r2SCAN+U and HSE06 gives Ni2MnSnO6 [R3] a highest polar longitudinal optical phonon frequency of 709 1/cm.